Calculated properties

| compound | symmetry | case | method | calculated bandgap energy [eV] |
|---|---|---|---|---|
| tetragonal LaZn₃Al | I4mm | P = 8 GPa | vdW-DF-C09 | 0.00 |